crystal, space group, system, functional, remark, result
perovskite SrTiO3 with 5 Hf for Ti in 8 formula units, -, "one quasi-random cell, stress-free, space group P1, pseudocubic axes a ≤ b ≤ c", r2SCAN+rVV10, not checked against measurements; omits the quantum motion that keeps real SrTiO3 non-polar; includes local shifts around the defects, average polar shift of Ti in the a direction 0.077 Å; average polar shift of Ti in the b direction 0.075 Å; mean polar off-centring of titanium along the c axis 0.005 Å
aqueous hydrolysis of the Si-O bond of Si(NH2)2(OH)-OSiH3 (SiON cluster model) assisted by H3PO4, -, "1 M etchant, 3 more waters treated explicitly, associative channel", PBE0-D3(BJ)/SMD//B3LYP-D4, "this method missed its lab check; in ωB97M-V/SMD it lies below a neighboring minimum, so is no barrier from that side", "ΔG_TS4 relative to the sum of the isolated reactants (H transfer, T = 25 °C) -55.5 kJ/mol; Gibbs energy of the seventh transition state relative to the separated reactants (H transfer, 25 °C) -31.5 kJ/mol; Gibbs energy of the eighth transition state relative to the separated reactants (H transfer, 25 °C) -24.9 kJ/mol"
isolated Lu⁰–Tl⁰ atom pair, -, lowest of the calculated electronic states, scalar-relativistic r2SCAN, -, HOMO eigenvalue at an interatomic distance of 1.6 Å -4.27 eV; HOMO eigenvalue at an interatomic distance of 1.8 Å -4.25 eV; HOMO eigenvalue at an interatomic distance of 2 Å -4.28 eV; HOMO eigenvalue at an interatomic distance of 2.2 Å -4.36 eV; HOMO eigenvalue at an interatomic distance of 2.4 Å -4.21 eV; HOMO eigenvalue at an interatomic distance of 2.6 Å -3.97 eV
the gas-phase ion-pair formation e⁻ + Mo(CO)(N2) → Mo(CO)⁻ + N2⁺ + e⁻, -, -, PBE0-D3(BJ)//ωB97X-D3(BJ), not checked against measurements; a ground state's spin is unsure, thermochemical threshold at 0 K 15.89 eV
Hf0.5Zr0.5O2 in the tetragonal P42/nmc structure with Nb replacing 12.5% of the cations and N replacing 6.25% of the anions, -, "no applied stress, one SQS realization with cell contents Hf14Zr14Nb4O60N4", r2SCAN+rVV10, this method missed its lab check, "one third of the trace of the static dielectric tensor at fixed strain 59.0; lowest principal clamped static permittivity ε^S 19.1; ε_2^S (static, ε_1^S ≤ ε_2^S ≤ ε_3^S, principal values) 72.7; largest principal low-frequency dielectric constant, clamped (fixed strain) 85.2"
solid Ga(C7H9N)Cl2H (C7H9N has SMILES Cc1cncc(C)c1), -, "molecular solid, space group: P21/c, formula units per primitive cell: 4", rev-vdW-DF2, this method missed its lab check on differences between like compounds, ΔE_ZPE (gas minus crystal) -3.9 kJ/mol
Ru(0001) with 8.9 F per nm² on its terrace, -, "etch step *RuF4 + *F → RuF5(g) (the Ru is an adatom, and takes F from the terrace), 1.01 nm² cell", RPBE//r2SCAN+rVV10, not checked against measurements; its electronic state is in doubt; the open-shell product is less sure, desorption energy of the gaseous product relative to its most stable adsorbed state found 1.22 eV
gas-phase dissociative ionization e⁻ + Cr(acac)2 → Cr(acac)⁺ + acac + 2 e⁻, -, acac: acetylacetonato, PBE0-D3(BJ)//ωB97X-D3(BJ), not checked against measurements, thermochemical threshold at 0 K 10.86 eV
Ir single atom + V_Te(top) in free-standing 1H-MoTe2 monolayer, -, "adsorption from the upper side, relaxed", r2SCAN+rVV10, -, Q_B(Ir) -0.68 e; Hirshfeld magnetic moment of Ir 0.37 Bohr magnetons; net spin magnetization 1 Bohr magnetons; nearest-neighbour Ir–Mo distance 2.38 Å; nearest-neighbour Ir–Te distance 2.83 Å
clean molybdenum (110) surface, -, "reaction Mo(NtBu)2(NMe2)2 → Mo(NtBu)2(NMe2)* + NMe2* (Mo(NtBu)2(NMe2)2 = bis(tert-butylimido)bis(dimethylamido)molybdenum) at a full inhibitor layer of 3-hexyne (bound by hexyne → C6H9* + ½ H2; 3.3 per nm²), supercell area of 1.54 nm²", rev-vdW-DF2//r2SCAN+rVV10, "not checked against measurements; from a constrained structure, not a true saddle", "TS energy relative to separated reactants 3.39 eV; ΔE_TS = E_TS(with inhibitor) − E_TS(without inhibitor), best site on each surface 7.40 eV"
ZnF2(110) with one added ZnF2 unit, -, "reaction Zn(hfac)* + F* → ZnF(hfac)(g) at the added Zn atom (originally bonded to 5 F), 1.65 nm² cell", r2SCAN+rVV10, not checked against measurements, E_des(etch product) 3.01 eV
pristine C54-TiSi2(001), -, "reaction MoO2Cl2 → MoO2Cl* + Cl* at a full inhibitor layer of acetylacetone (enol) (bound by Hacac → C5H7O2* + H*; 2.6 per nm²), A = 1.57 nm², P = 10 Pa", transition-state theory on optB88-vdW//r2SCAN+rVV10, "not checked against measurements; from a constrained structure, not a true saddle; other bonds change too; the inhibitors move aside, over an unknown barrier; the slab has a lower form; the top may be a constrained point on the way into the layer; with estimated vibrations", "lg(k_rev/s⁻¹), T = 400 °C 8.1"
monoclinic ZrO2(010) sandwiched between TiN(001) electrodes with an excess of 5.5 O atoms/nm², -, added Cl atom (bonded to 1 Ti at 2.39 Å and 2 Zr at 2.47 to 2.70 Å; 2.1 Å into the monoclinic ZrO2(010) from the electrode's outer plane) at Cl on O's site (2.1 Å into the monoclinic ZrO2(010) from the electrode's outer plane) in a stack, r²SCAN, one small model of the interface, Bader atomic charge Q_B(Cl) in the electronic ground state -0.69 e; electron gain on the core-hole atom in bands within about 1 eV of the Fermi level 0.00
coincidence interface of NiAl(110) with bcc Ta(110), -, "2:3 interface supercell, azimuthal rotation 0°, misfit strain of 0.1% and 0.1% taken up by Ta", r2SCAN+rVV10, the same calculation in r2SCAN missed its lab check; an idealized interface, work of adhesion (W_adh) 4.36 J/m^2; W_sep (each side retains its interfacial atoms) 4.36 J/m^2
m-phase Hf0.5Zr0.5O2 with P21/c symmetry, -, "epitaxially strained to the (001) plane of the polar phase at +1% biaxial strain, in its own lowest-energy orientation, single Hf16Zr16O64 SQS", HSE06 on r2SCAN+rVV10 geometries, not checked against measurements, ΔE relative to the polar Pca2_1 film -58.8 meV per formula unit
clean NiAl(110) surface, -, "C atom (bonded to 2 Ni and 3 Al of the surface) of reacted CF (split into C (on Al and Ni) and F (on Al)), adsorbed at a surface density of 1.08 × 10¹⁴ per cm²", r2SCAN+rVV10, other products may be lower, C–Ni bond length to the surface 1.80 Å; shortest C–Al bond length to the surface 2.02 Å; maximum C–Al bond distance to the substrate 2.26 Å; z − z(top heavy atom of the adsorbate-free surface) 0.3 Å
hexagonal Al5W, "P6322, no. 182", "chlorine substitutional on aluminum, aluminum site at Wyckoff position 2b", r²SCAN, -, defect relaxation volume (216-site supercell) 6.6 Å^3; shortest defect–Al distance 2.55 Å; off-centre displacement of the Cl defect atom from its site 0.43 Å
O-vacancy defect near the interface between Al2O3 and Al0.25Ga0.75N(0001), -, "a-Al2O3/Al0.25Ga0.75N(000-1) N-face, interface 2, 1.1 Å into the a-Al2O3, site bonded to 3 Al, E_F = E_VBM(Al0.25Ga0.75N), O2 molecule reference", HISS, one site in one model; the defect moves or rebonds away from this site; not converged with the cell's size; not checked against measurements, formation energy (q = -2) 15.66 eV
dissociative electron attachment to gas-phase AsOBr3 yielding AsOBr2⁻ + Br, -, -, r2SCAN-D4//ωB97X-D3(BJ), not checked against measurements, thermochemical threshold at 0 K -1.93 eV
hydroxylated m-HfO2(-111) with 2.3 terminal and 2.3 bridging OH groups per nm², -, "band of the Hf-O stretch of OH bonded to Hf (one mode per cell) at the reacting site before the step (O)2HfCl2* + H2O → (O)2HfCl(OH)* + HCl (earlier: HfCl4 binds at O-H and loses Cl as HCl, then the grafted group loses Cl as HCl to another O-H), simulation cell of 1.3 nm²", rev-vdW-DF2, such values missed their lab check in r2SCAN+rVV10, ω_harm 565 cm-1
AbA CaC AcA-stacked MoS2/MoS2/WS2 heterotrilayer (bottom layer first), -, "stacking listed bottom to top, anions in uppercase, layers strained to a common in-plane lattice constant", LDA, not checked against measurements, interlayer spacing between layers 1 and 2 from the bottom (nearest atomic planes) 2.894 Å; interlayer spacing between layers 2 and 3 from the bottom (nearest atomic planes) 2.936 Å
solid Hf(C5Me5)(BH4)3, -, "molecular crystal, space group P-1, 2 formula units per primitive cell, hypothetical packing copied from the Zr analogue", rev-vdW-DF2, this method missed its lab check on differences between like compounds; this functional's sublimation energies depend on the pseudopotentials, "static-lattice sublimation energy 109.1 kJ/mol; subl. enthalpy (298 K, ΔE_static − 2RT approximation) 104.1 kJ/mol; negative of the intermolecular contribution to the lattice energy (−U_inter) 110.9 kJ/mol; negative of the intramolecular strain energy in the crystal -1.8 kJ/mol"
NH3-mediated Si–O bond scission in the SiO2 model cluster Si(OSiH3)F2-OSiH3 in water, -, "1 M etchant, 3 more waters treated explicitly, associative channel", PBE0-D3(BJ)/SMD//B3LYP-D4, this method missed its lab check, relative free energy ΔG of the adduct INT3 at 25 °C with the separated reactants as reference 47.5 kJ/mol; TS4 Gibbs energy ΔG referenced to the separate reactants at 25 °C (Si–O bond rupture) 51.8 kJ/mol; Gibbs free energy of the product complex relative to the separated reactants at 25 °C 23.0 kJ/mol
Ti(N(CH3)2)2Cp adsorbed on N/Ti-terminated TiN(100), -, -, rev-vdW-DF2, -, net adsorbate charge (Bader partitioning of the electron density) -0.21 e; work function shift on adsorption at 1 adsorbate per 1.34 nm² -0.35 eV; upper end of the adsorbate's harmonic vibrational spectrum 3178 cm-1